Within GGA-PBEsol, BaSrGa2 in P4/mmm is found to have a direction-averaged ρλ of 16.57 10⁻¹⁶ Ω m², a basal-plane resistivity scaling figure of merit (ρ_0λ) of 13.44 10⁻¹⁶ Ω m², a c-axis resistivity scaling figure of merit (ρ_0λ) of 31.03 10⁻¹⁶ Ω m², a VRH Poisson's ratio of 0.235, an aggregate compressional wave velocity V_P of 3.377 km s⁻¹ and a speed of sound (shear waves, polycrystal) of 1.988 km s⁻¹. Within r2SCAN+D3(BJ)-ATM, brookite TiO2 in Pbca (+1.6% uniaxial strain along [001], other dimensions held) (remark: without LO-TO splitting) is found to have a highest Γ-point phonon frequency of 845 cm^-1. In experiments on unstrained TiO2 (rutile, P42/mnm), the highest zone-centre phonon is 826 cm⁻¹ (single crystal, B2g mode). Within PET-OMat-S (machine-learned potential), KZnP in P4/nmm is found to have an E_f of -0.4 eV/atom. Li2PbGeS4 in I-42m (-1.2% uniaxial strain along [001]) was studied in r²SCAN, where its calculated minimum direct band gap equals 2.717 eV. Hg3SSe2 in Cmc21 was studied in GGA-PBEsol (remark: doubtful), where its orientation-averaged phonon thermal conductivity at room temperature equals 0.757 W/mK and its isotopically pure lattice thermal conductivity κ_pure at room temperature, averaged over x, y and z equals 0.759 W/mK. 2H-AlP (+1% biaxial strain in the (0001) plane) was studied in HSE, where its calculated electronic band gap equals 2.7 eV. As measured, unstrained AlP (sphalerite, F-43m) has a band gap of 2.5 eV (298 K). CdIn2SiN4 in I-42m (at 15 GPa) was studied in r²SCAN, where its lowest ω_opt(Γ) (< 0 if imaginary) equals 119.1 cm^-1. Ag2TeI4 in I4/m (+1.6% biaxial strain in the (100) plane, other dimensions held) was studied in r2SCAN+D3(BJ)-ATM, where its energy difference ΔE with respect to the unstrained lattice equals 2.045 meV per atom and its mean biaxial stress (tension positive) equals 0.545 GPa. Within SevenNet-l3i5 (machine-learned potential), Sc2Hf2O7 in Fd-3m (remark: without LO-TO splitting) is found to have a highest Γ-point phonon frequency of 795 cm^-1. Within HSE, NiSi2 in P4/mmm is found to have a calculated electronic band gap of 0.0 eV. Within r²SCAN, YSnSb2 in P4/mmm is found to have a DOS within ~0.4 eV of E_F of 0.466 states/eV per atom. Within WC, Ag2HgGeS2Se2 in Fmm2 is found to have a volume of 24 Å³ per atom.